Simulation summary

Formula  Space group  System  Functional  Result
Ba$_2$LaSe$_4$Sr  No. 10  -  r2SCAN+rVV10  stiffness coefficient c$_{11}$ 84.8 GPa; stiffness coefficient c$_{12}$ 25.9 GPa; stiffness coefficient c$_{13}$ 37.2 GPa; stiffness coefficient c$_{22}$ 85.8 GPa; stiffness coefficient c$_{23}$ 38.3 GPa; stiffness coefficient c$_{33}$ 77.8 GPa
AuPPd$_5$  No. 123  -  DFT (r2SCAN)  electronic density of states N(E$_F$) with SO coupling 0.42 per eV per atom
NbNi$_{12}$Sn$_3$  No. 123  Sn-119 Moessbauer spectrometry  DFT (r2SCAN)  site-averaged isomer shift δ$_{IS}$ (CaSnO$_3$ or SnO$_2$ reference) 1.38 mm/s
Cr$_3$O$_{13}$P$_3$Sr  No. 11  -  hybrid DFT (HSE06)  calculated minimum direct energy gap 2.85 eV
Pt$_3$RhSi$_4$Y$_2$  No. 115  -  DFT (r2SCAN)  stiffness coefficient c$_{11}$ 250 GPa; stiffness coefficient c$_{12}$ 109 GPa; stiffness coefficient c$_{13}$ 148 GPa; stiffness coefficient c$_{33}$ 244 GPa; stiffness coefficient c$_{44}$ 77.9 GPa; stiffness coefficient c$_{66}$ 63.3 GPa
CuGa$_2$Pt$_6$  No. 136  -  DFT (r2SCAN)  electronic density of states N(E$_F$) with SO coupling 0.61 per eV per atom
Li2Fe3PtO8  R-3m  -  hybrid DFT (HSE06)  highest Fe on-site moment magnitude within atom-centered spheres 3.93 Bohr magnetons; highest O on-site moment magnitude within atom-centered spheres 0.16 Bohr magnetons
LaPdZnAl2  Imm2  -  DFT (r2SCAN)  minimum Pd–Al interatomic distance 2.47 Å; minimum Pd–Zn interatomic distance 2.59 Å; minimum La–Al interatomic distance 3.28 Å